the aqueous cleavage of the Si-C bond of SiF3-CH2SiH3 (a cluster model of SiC or SiCO) by NH2O⁻, 3 further explicit waters, etchant at 1 mol/L, associative path by ωB97M-V/SMD//B3LYP-D4 (remark: this method missed its lab check; no saddle was found, so a constrained structure stands in for it) → first transition-state Gibbs energy referenced to infinitely separated reactants (silicon–oxygen bond formation and 2 hydrogen transfers, 25 °C) 40.2 kJ mol⁻¹
sapphire (alumina), mercury substituting for aluminum (Hg_{Al}), charge 0, spin 1/2, about C1 symmetry, nucleus: Hg with 6 O at 2.05 to 2.31 Å, part of the defect, 2.2 Å from the atom with the most spin by PBEsol on HSE06 geometries → ∫(ρ↑ − ρ↓) dV over the atom's Voronoi cell 0.227 electrons
non-crystalline InGaZnO4 formed by cooling at 3 kelvin per picosecond, O atom (bonded to 2 In, 1 Ga and 1 Zn; to 1 In, 1 Ga and 1 Zn without the defect; 3.15 Å from the defect) at an O vacancy with one H 2.2 Å away (charge -1; as H on metal; the missing O was bonded to 1 In, 1 Ga and 2 Zn; the metals nearest to the vacant site are Ga at 1.7 Å, Zn at 1.8 Å, Zn at 2.3 Å, In at 2.4 Å and Zn at 2.9 Å) by r2SCAN (remark: not checked against measurements; a learned potential made the glass; metals trap two of the electrons, and in HSE06 such forms are almost never as stable as charge +1; without the cell's charged background, about 0.2 eV higher per unit of positive charge; with the core hole its sign may differ) → initial-state oxygen 1s core-electron binding energy minus its mean value in the film without defects 0.43 eV, initial-state O 1s core-level shift (CLS) from the same atom's binding energy in the pristine structure 0.10 eV
hexagonal Al3Ir intermetallic in P63/mmc, free-standing (0001) nanofilm (thickness 1.93 nm), 15 atomic layers, both faces Al-terminated and cut 1.32 Å above the next Al/Ir layer, 300 K, current along [1-100] by r2SCAN (remark: not checked against measurements; magnetic here, unlike the bulk, perhaps spuriously) → ballistic electrical conductance per unit width with a rigid -0.2 eV shift of the Fermi level 8.34 G₀/nm, ballistic electrical conductance per unit width with a rigid -0.1 eV shift of the Fermi level 7.63 G₀/nm, ballistic electrical conductance per unit width with a rigid +0.1 eV shift of the Fermi level 8.04 G₀/nm, ballistic electrical conductance per unit width with a rigid +0.2 eV shift of the Fermi level 8.09 G₀/nm
SiI3CH3(ads) → SiI2CH3(ads) + I(ads) on C54-TiSi2(131) (Si/Ti termination, a < b < c) by RPBE//rev-vdW-DF2 (remark: it probably has a faster way to split; further bonds break past the saddle) → transition-state energy relative to the gas-phase reactant -0.89 eV
m-hafnium oxide, lutetium-titanium pair (Lu_{Hf}–Ti_{Hf}), charge +1, spin 1, about C1 symmetry, nucleus: O with 3 Hf at 2.03 to 2.16 Å, 4.04 Å from the atom with the most spin by HSE06 → ¹⁷O A_iso -6.58 MHz, axial component of the ¹⁷O hyperfine tensor, (A∥ − A_iso)/2 -5.95 MHz, ¹⁷O quadrupole coupling constant -1.52 MHz, quadrupolar asymmetry parameter η_Q 0.73, ∫(ρ↑ − ρ↓) dV over the atom's Voronoi cell 0.070 electrons, s-orbital spin population in the atom's PAW sphere 0.002 electrons
non-crystalline In–Ga–Zn oxide with [In]:[Ga]:[Zn] = 3:1:1, In atom (bonded to 4 O at 2.01 to 2.08 Å), defect-free, quenched sample 8 by LAK on r2SCAN geometries (remark: such values missed their lab check, which had only other elements; a learned potential made the glass) → QCC C_Q for In-115 -138 MHz
antiferrodistortive strontium titanate, rhodium substituting for titanium (Rh_{Ti}), net spin 1 μB at charge 0 and 0 μB at charge -1 by HSE06 (remark: depends on the cell's size; may include a distortion of the host itself) → configuration-coordinate difference ΔQ between the q = 0 and q = -1 equilibrium geometries 1.38 amu^½ Å, ΔR_max between charge states 0 and -1 0.08 Å
hexagonal silicon carbide in P63mc, interstitial B at the core of the basal 90° Shockley partial dislocation with Si core atoms, 4H polytype, Burgers vector 1/3⟨1-100⟩, line along ⟨11-20⟩, glide plane (0001), core structure: glide set, with the single-period reconstruction, one defect per 12.3 Å of line by r2SCAN (remark: not checked against measurements) → +1/0 charge-state transition energy at the dislocation core, referenced to the bulk valence band edge 1.19 eV, 0/-1 charge-state transition energy at the dislocation core, referenced to the bulk valence band edge 1.55 eV, bulk defect level (+3/+2) above E_v 0.56 eV, bulk defect level (+2/+1) above E_v 1.12 eV, bulk defect level (+1/-1) above E_v 2.16 eV
orthorhombic Hf0.5Zr0.5O2 (space group Pbca, antipolar), clamped to the polar phase's (011) plane at +1% biaxial strain, in its own lowest orientation, one quasi-random Hf16Zr16O64 cell by HSE06 on r2SCAN+rVV10 geometries (remark: not checked against measurements) → total energy difference with respect to the Pca2_1 ferroelectric film -4.5 meV per formula unit
hexagonal boron nitride, oxygen-silicon pair (O_{N}–Si_{B}), at the measured lattice, charge -2, atom: N with 2 B at 1.42 to 1.43 Å and 1 Si at 1.79 Å, 1.6 Å from the defect by r2SCAN ΔSCF (remark: such values missed their lab check) → N 1s XPS chemical shift relative to the defect-free host -2.06 eV, N 1s initial-state CLS vs. defect-free bulk -1.83 eV, final-state contribution to the N 1s core-level shift relative to the perfect crystal -0.23 eV
Si:Cd (Fd-3m, [Cd] = 3.9×10²⁰ cm⁻³, 0.781% of Si sites), periodic array of neutral dopants, at the undoped r2SCAN lattice, no spin-orbit coupling by LAK on r2SCAN geometries (remark: not checked against measurements; its carriers are neither clearly free nor bound) → ΔE_C on doping (host-core aligned) 0.033 eV, spectral weight retained by the conduction band edge 98 %, Cd share of the CB edge 0.6 %, CBM exchange splitting ΔE_ex (minority − majority) 0.009 eV
non-crystalline In–Ga–Zn oxide with [In]:[Ga]:[Zn] = 5:1:3, Ga atom (neighbours O at 1.84, 1.89, 1.93 and 2.20 Å; H at 1.63 Å; nearest metal Zn at 2.89 Å; 1.63 Å from the defect) at an O vacancy holding two H (charge 0; as two H on metals; the missing O was bonded to 2 In, 1 Ga and 1 Zn; nearest metals Zn at 2.1 Å, Ga at 2.1 Å, In at 2.2 Å, In at 2.3 Å and In at 3.4 Å) by LAK ΔSCF on r2SCAN geometries (remark: not checked against measurements; a learned potential made the glass) → XPS chemical shift ΔE_b of the Ga 2p level relative to its mean in the defect-free film -0.29 eV
O atom adsorbed on the mixed Al/Rh-terminated RhAl(110) surface with 8.9 O/nm² preadsorbed, 1.01 nm² cell by rev-vdW-DF2 (remark: the surface itself rearranges; the layer rearranges into a higher form than its reference, and a lower one may exist; may include a further rebuilding of the surface) → sum of net atomic Bader charges over the adsorbate -1.51 e, work function change upon adsorption, ΔΦ -0.07 eV, largest harmonic frequency of the adsorbed species 643 cm-1
hydrogenated amorphous Si network (H12Si108) in which 10% of the atoms are H, reaction Si-Si + H2S → Si-SH + H-Si of one molecule with one Si-Si bond, at one 2.36 Å bond picked as typical, with the attacked Si bonded to 4 Si, and the leaving Si to 4 Si at angles of 88°, 102° and 111° to the bond by r2SCAN+rVV10 (remark: a learned potential made the glass; other bonds change too; some cells of the glass have a lower form) → ΔZPE of the pre-reaction complex (vs. free molecule + bare glass) 0.07 eV, ΔZPE‡ relative to the separated gas molecule and glass host -0.06 eV, zero-point energy correction to the reaction energy (relative to the free gas and the empty glass) 0.03 eV
cubic nickel monoaluminide in Pm-3m, ruthenium diffusion by exchange with a vacancy, starting from Ru on Al's site and a vacancy of Al, whose lowest pair has Ru moved to Ni's site by PBEsol on r2SCAN geometries (remark: the same calculation in r2SCAN missed its lab check; a lower, disordered structure isn't counted; an upper bound) → Q at fixed vacancy concentration 1.86 eV
dimerized diamond(100)-(2×1) surface with a full monolayer of H, one per dimer atom, etch step (*C)2(*CH)CH + Br(g) → (*C)2(*CH)C• + HBr(g) (Br• taking H), 1.01 nm² cell by HSE06-D3(BJ)//r2SCAN+rVV10 with a ωB97M-V cluster correction (remark: not checked against measurements; without the halogen atom's spin-orbit coupling) → ΔE_rxn (separated reactants → separated products) 0.88 eV
hexagonal pentatitanium trisilicide in P63/mcm, calcium diffusion by exchange with a vacancy, on Ti's site, paired with a vacancy of Ti, rich limits set by the pure elements or spontaneous vacancies, ignoring other compounds by PBEsol on r2SCAN geometries (remark: the same calculation in r2SCAN missed its lab check; an upper bound; diffusion in real samples may be far faster) → Ti-rich activation energy for diffusion via equilibrium vacancies 5.68 eV, Si-rich activation energy for diffusion via equilibrium vacancies 4.33 eV
As vacancy complexed with 2 H near the Al2O3/Ga-terminated GaAs(001) heterointerface, 1.7 Å into the GaAs from interface 1, the upper cation-terminated (001) face of GaAs against Al2O3 by TASK (remark: one site in one model; includes a wider rearrangement of the stack; the same calculation in HSE06 missed its lab check) → thermodynamic charge-state transition energy (+1/0) from the valence band top of GaAs 0.28 eV, thermodynamic charge-state transition energy (0/-1) from the valence band top of GaAs 0.35 eV
SiH4 adsorbed on Ni-terminated δ-Ni2Si(100) (axes b < a < c) precovered with 5.7 Cl per nm², 1.05 nm² cell by optB88-vdW//rev-vdW-DF2 (remark: the same calculation in rev-vdW-DF2 missed its lab check on clean surfaces) → E_ads (negative if bound) -1.32 eV, ΔE_ads relative to the clean surface (positive = weaker adsorption) 0.23 eV
w-indium nitride, iron in an interstitial position (Fe_{i}), charge +2, 4 unpaired electrons, no free-carrier scattering, 1e20 defects/cm³, 300 K, relaxation-time approximation by PBEsol (partly with r2SCAN force constants) + T-matrix and Boltzmann transport (remark: the same calculation in r2SCAN missed its lab check on dopants that give free carriers; the defect's scattering is probably a little low; leaves out scattering by the defect's spin or reorientation; the host's gap nearly or wholly closes in this functional) → phonon frequency f_50 at 50% of the accumulated κ_ph 1.4 THz, MFP below which phonons contribute 50% of the lattice thermal conductivity 530 nm
complex formed between MoO2Br2 and GeH3 prior to the gas-phase abstraction yielding MoO2Br and GeH3Br, doublet by PBE0-D3(BJ)//ωB97X-D3(BJ) (remark: not checked against measurements) → 298 K enthalpy referenced to the isolated reactants -16.8 kJ mol⁻¹
non-crystalline In–Ga–Zn oxide with [In]:[Ga]:[Zn] = 1:4:1, Ga atom (bonded to 4 O at 1.82 to 1.93 Å), defect-free, quenched sample 6 by r2SCAN with semicore states (remark: such values missed their lab check; a learned potential made the glass; the sign means little, as η is near 1) → ⁷¹Ga quadrupole coupling constant (C_Q) -21.2 MHz
aqueous cleavage of the Si-O bond of Si(NH2)3-OSiH3 (a cluster model of silicon oxynitride) by HO2⁻ (keeping its O-O bond), 3 further explicit waters, etchant at 1 mol/L, associative path by ωB97M-V/SMD//B3LYP-D4 (remark: this method missed its lab check; probably overstates the barrier, as another protonated group would leave first) → ΔG‡ at 25 °C (maximum rise in G from the reactants or any prior minimum) 67.3 kJ mol⁻¹, per-bond log10 TST rate (rate in s⁻¹) for 1 M etchant at T = 25 °C 1.0, log10 of the dilute-limit bimolecular TST rate constant per bond in M⁻¹ s⁻¹ at 25 °C 3.2
Ga2O3 in the amorphous phase, Ga atom (bonded to 4 O; 2.43 Å from the defect) at interstitial H (charge -1; as a hydroxyl; nearest metals Ga at 2.4 Å, Ga at 2.6 Å, Ga at 3.0 Å, Ga at 3.4 Å and Ga at 3.4 Å) by r2SCAN (remark: such values missed their lab check; a learned potential made the glass; metals trap two of the electrons; includes a lasting rearrangement of the glass) → ⁷¹Ga quadrupole coupling constant (C_Q) 15.5 MHz, η_Q 0.88
pristine GaN (10-10) facet, Si atom (bonded to 2 H and 2 I) of intact adsorbed SiH2I2, coverage 1.01 per nm² by PBEsol ΔSCF on r2SCAN+rVV10 geometries (remark: its lab check passed, but had no case like this; at best metastable, as a reacted form is lower; less sure, as electrons probably drifted into a level that the hole pulls down) → E_B(Si 2p3/2) (adsorbate-free surface E_vac = 0, calibrated to one experimental line) 107.38 eV
zircon-type hafnium silicate, aluminum-nitrogen pair (Al_{Si}–N_{O}), charge +3, spin 1/2, about C1 symmetry, nucleus: O with 1 N at 1.16 Å and 2 Hf at 2.41 to 2.64 Å, 1.16 Å from the atom with the most spin by HSE06 → ¹⁷O principal hyperfine coupling constant (smallest in magnitude) 27.1 MHz, ¹⁷O A-tensor eigenvalue of intermediate magnitude 40.4 MHz, ¹⁷O principal hyperfine coupling constant (largest in magnitude) -104 MHz, core-polarisation term of the isotropic ¹⁷O HFCC 32.0 MHz
amorphous GaZnO_x (Ga/Zn = 1/5), O atom (bonded to 4 Zn; 3.96 Å from the defect) at an O vacancy holding one H (charge +1; as H on metal; the missing O was bonded to 4 Zn; nearest metals Zn at 1.6 Å, Zn at 2.0 Å, Zn at 2.1 Å, Zn at 2.9 Å and Zn at 3.5 Å) by LAK on r2SCAN geometries (remark: such values missed their lab check; a learned potential made the glass) → ¹⁷O quadrupolar coupling constant C_Q -2.40 MHz
HfZrO4 in Pc, Sc on Hf's site next to Sr on Hf's site, polar orthorhombic phase, Hf and Zr in alternate (001) planes, charge 0, spin 1/2, about C1 symmetry, nucleus: Hf with 7 O at 2.02 to 2.24 Å, 2.1 Å from the atom with the most spin by PBEsol on HSE06 geometries (remark: a lower, rearranged state exists) → ∫(ρ↑ − ρ↓) dV over the atom's Voronoi cell -0.009 electrons
non-crystalline In–Ga–Zn oxide with [In]:[Ga]:[Zn] = 3:2:1, H atom (neighbours In at 1.89 Å (which has 5 O), In at 1.95 Å (5 O); nearest O at 2.60 and 2.69 Å) at an O vacancy holding one H (charge -1; as H on metal; the missing O was bonded to 2 In and 1 Ga; nearest metals In at 1.9 Å, In at 2.1 Å, Ga at 2.4 Å, Ga at 3.3 Å and Ga at 3.4 Å) by r2SCAN (remark: such values missed their lab check, which had only other elements; a learned potential made the glass; it may ionize in a larger cell; metals trap two of the electrons, and in HSE06 such forms are almost never as stable as charge +1) → C_Q (e²qQ/h) of ²H 0.061 MHz, η_Q 0.15
zinc-blende CdTe in F-43m, Cl on Te's site next to Na on Cd's site, charge 0, C3v symmetry, local vibrational mode: the highest of 2, shared by the defect's Cl and Na by r2SCAN (remark: the cell may be too small) → harmonic frequency ω 210 cm-1, harmonic mode frequency ω (64-site supercell, Brillouin zone sampled at one point) 214 cm-1, harmonic vibrational wavenumber of the ³⁷Cl-labelled defect (³⁷Cl for ³⁵Cl on the defect's own Cl) 208 cm-1
aqueous-phase rupture of the Si–O linkage by the OH⁻ ion in a silylated oxide or low-permittivity film modeled as the cluster Si(OH)3-OSi(CH3)3, 3 further explicit waters, etchant at 1 mol/L, associative path by ωB97M-V/SMD//B3LYP-D4 (remark: this method missed its lab check) → gas-phase ΔE_el part of the activation Gibbs energy at 25 °C 23.0 kJ mol⁻¹, ΔΔG‡_solv (continuum model, 25 °C) 28.0 kJ mol⁻¹, ΔZPE‡ at 25 °C -2.6 kJ mol⁻¹, thermal enthalpy component of the free energy barrier at 25 °C -1.8 kJ mol⁻¹, entropy term (-TΔS) of the free energy barrier at 25 °C 3.2 kJ mol⁻¹